Simulation summary

Formula, Space group, System, Functional, Remark, Result
W-site Lu in free-standing 2H-WS₂ single layer, -, -, r²SCAN+rVV10 + spin-orbit coupling, such values missed their lab check, (+1/0) thermodynamic transition level above the valence band edge -0.20 eV; (+1/0) thermodynamic transition level below the conduction band edge 1.91 eV; ε(+1/0) vs. vacuum -5.92 eV; (0/−1) thermodynamic transition level above the valence band edge 0.63 eV; (0/−1) thermodynamic transition level below the conduction band edge 1.08 eV; ε(0/-1) vs. vacuum -5.09 eV
an O vacancy near the interface of HfO2/SiO2 on Si(001), -, "1.6 Å into the amorphous HfO2 from interface 2, the first interface of SiO2 with HfO2, at a site bonded to 3 Hf", HISS, one site in one model; one charge is only metastable; the defect moves or rebonds away from this site; the same calculation in HSE06 missed its lab check, +1/0 CTL with respect to the VBM of Si 1.57 eV
RhSi, Pnma, "Pd solute, chemical-potential range limited by precipitation of the pure elements or by vacancies forming spontaneously, without other compounds as competing phases", optB86b-vdW on r²SCAN geometries, the same calculation in r2SCAN missed its lab check; this route is in doubt, "activation energy for Rh-vacancy-mediated diffusion at equilibrium under Rh-rich conditions, referenced to the most stable site 5.45 eV; activation energy for Rh-vacancy-mediated diffusion at equilibrium under Si-rich conditions, referenced to the most stable site 3.89 eV"
"tetragonal P4mm BaTiO₃ (001) grown on a SrO-terminated SrRuO₃(001) bottom electrode and capped with a Pd(001) top electrode, in short circuit", -, "film of 17 cation planes, TiO₂-terminated on both sides, cubic SrRuO₃ perovskite and fcc palladium adopting the film's in-plane lattice, abrupt single-domain model, polarized away from the top interface", r²SCAN+rVV10, "not checked against measurements; a band edge is near the Fermi level in r2SCAN+rVV10, so carriers may spill into the film", "out-of-plane polarization of the mid-film structure, evaluated at zero field 31.2 μC/cm2"